Simulation summary

Within r2SCAN meta-GGA, Si: silicon with 3 O and 1 Si added, structure 2a663f is found to have an energy referenced to the starting point of -2.12 eV.